1. Ru (P6_3/mmc), substitutional Cu-Cu pair on Ru sites, 96-site supercell: RPBE on rescaled r2SCAN geometries (remark: not checked against measurements; only an order of magnitude, with no vibrational entropy) log₁₀ K_pair at 100 °C (dilute-limit equilibrium ratio of pair concentration to the product of isolated-solute concentrations, all per host atom) 3.6, log₁₀ K_pair at 400 °C (dilute-limit equilibrium ratio of pair concentration to the product of isolated-solute concentrations, all per host atom) 2.3
2. Ir (Fm-3m), Ru on one Ir site paired with O displaced from the center of a second, vacant Ir site, 108-site supercell: r2SCAN (remark: not checked against measurements; may include binding to the vacancy beside O; only an order of magnitude, with no vibrational entropy) log₁₀ K_pair at 100 °C (dilute-limit equilibrium ratio of pair concentration to the product of isolated-solute concentrations, all per host atom) 3.7, log₁₀ K_pair at 400 °C (dilute-limit equilibrium ratio of pair concentration to the product of isolated-solute concentrations, all per host atom) 2.3
3. Cu (Fm-3m), Ni_Cu-N_i pair, 108-site supercell: r2SCAN (remark: not checked against measurements; only an order of magnitude, with no vibrational entropy) log₁₀ K_pair at 100 °C (dilute-limit equilibrium ratio of pair concentration to the product of isolated-solute concentrations, all per host atom) 5.7, log₁₀ K_pair at 400 °C (dilute-limit equilibrium ratio of pair concentration to the product of isolated-solute concentrations, all per host atom) 3.5
4. Mo (Im-3m), Ni_Mo-O_i pair, 108-site supercell: RPBE on rescaled r2SCAN geometries (remark: not checked against measurements; the interaction reaches far, so further shells and periodic images may matter; only an order of magnitude, with no vibrational entropy) log₁₀ K_pair at 100 °C (dilute-limit equilibrium ratio of pair concentration to the product of isolated-solute concentrations, all per host atom) 13.9, log₁₀ K_pair at 400 °C (dilute-limit equilibrium ratio of pair concentration to the product of isolated-solute concentrations, all per host atom) 7.9